Computed values

We ran PET-OMat-S (machine-learned potential) on RuPt3Ni4Si8 (Pm) and found that its lowest zone-centre optic mode frequency (negative when imaginary) is 74.26 cm-1.

When Mg2 O6 Si1 Ti1 (R3, no. 146) is calculated with GW (G0W0 from PBE), the computed lowest direct band-gap energy E$_{dir}$ is 5.756 eV.

When Pb2BiNbO6 (Amm2) (on the lattice of Ba2BiNbO6) is calculated with r2SCAN, the average nearest-neighbor distance is 2.064 Å and the Pb-site bond length averaged over the 11 nearest neighbours is 3.079 Å.

We ran PBE on Pb1 Sr1 (Cmcm, no. 63) (remark: doubtful) and found that its mean carrier speed at the Fermi energy is 4.498 10⁵ m/s.